AlPt4Ge3 [Cm] was studied in r2SCAN, where its volume equals 16.8 Å3/atom.
BiCa4Br5 [C2/m] was studied in the study of doping limits (r2SCAN+rVV10, against HSE06's band edges), where its VBM-referenced Fermi energy at the hole-doping limit equals -0.28 eV.
Zr2CrO6 [P-1] was studied in r2SCAN+U, where its volume equals 10.8 Å3/atom.
Within r2SCAN+rVV10, Gd2Rh2Pb [Immm] (remark: the magnetic order is undecided) is found to have a maximum magnetic moment on an individual atom of 7.07 μB, a net magnetization of 1.52 T, an absolute spin polarisation at the Fermi level of 5 % and an energy of the lowest non-ferromagnetic order relative to the ferromagnetic state of 1 meV per magnetic atom.
AlYGeO5 [Pbam] was studied in r2SCAN, where its volume equals 10.6 Å3/atom.
Within r2SCAN+rVV10, Ac3AlSe6 [Cmc21] is found to have a mass per unit volume of 6.18 g/cm3, a ΔE vs. competing phases of 29 meV per atom and an E_coh per atom of 5.19 eV per atom.
Within r2SCAN+rVV10, AuLa4Te3 [Cmmm] is found to have a volume of 33.0 Å3/atom.
a Pt2Mo-type Ni2V(0 0 1) slab [Immm] (no spin) was studied in r2SCAN+rVV10, where its electron work function equals 5.01 eV.
The (201) surface of Ta3Al2Si4 [C2] was studied in r2SCAN, where its surface formation energy equals 2.18 J m-2.
HgMnAl4Se8 [P-4] was studied in r2SCAN, where its net spin moment equals 0.00 μ_B/atom.
Within r2SCAN, a Zr7RhSr8O24(1 -1 0) slab [P-1] is found to have a surface formation energy of 1.36 J m-2.
Ba3AgCr4P8O32 [P1] was studied in HSE06 (remark: the magnetic order is undecided), where its maximum magnetic moment on an individual atom equals 1.68 μB, its net magnetization equals 0.13 T and its energy of the lowest non-ferromagnetic order relative to the ferromagnetic state equals 0.0 meV per magnetic atom.
Within r2SCAN+rVV10, CoIn3Al8Sb12 [P1] is found to have a net spin moment of 0.08 μ_B/atom.
Within HSE06, Tm10S19 [P42/n] (remark: 4f levels left out) is found to have a calculated direct band gap of 1.22 eV and a calculated E_g^SOC of 1.17 eV.
Within r2SCAN+rVV10, Ga2ZnSiAs4 [I-42m] is found to have an elongation of the equilibrium morphology of 1.04, a Wulff shape flatness of 1, a dominant facet family's share of the equilibrium crystal shape (ECS) area of 51 %, a ⟨γ⟩_Wulff of 0.92 J m-2, a formation energy of a 5 nm nanoparticle of -0.193 eV per atom and a sphericity of the equilibrium crystal shape of 0.95.
Within r2SCAN, an In3Au2La(3 1 -1) slab [C2/m] (remark: perhaps lowered by a distortion) is found to have a surface formation energy of 0.81 J m-2.
HgGdRbSe3 [Cmcm] was studied in r2SCAN, where its bulk modulus equals 25 GPa.
The (010) surface of Nb4B3C2 [Cmcm] was studied in r2SCAN, where its electron work function equals 3.15 eV.
Indium-site platinum (Pt(In)) in Ga3InN4 [Cm] was studied in the study of a defect (r2SCAN, against HSE06's band edges), where its formation energy of the defect with the Fermi level at mid-gap, under growth conditions that favour it equals 5.70 eV.
IrMgB [Pnma] was studied in r2SCAN+rVV10, where its net spin moment equals 0.00 μ_B/atom.
Within r2SCAN+rVV10, the (010) surface of Ce2Te5 [Cmcm] is found to have an electron work function of 5.12 eV.
Nb3Se3S [P63/m] was studied in r2SCAN+rVV10, where its net spin moment equals 0.00 μ_B/atom.
Within PBEsol, Cu3IrMg2 [R-3m] is found to have a formation energy of -0.18 eV per atom.
Zn3Pd2Ba [P6/mmm] was studied in r2SCAN, where its net spin moment equals 0.00 μ_B/atom.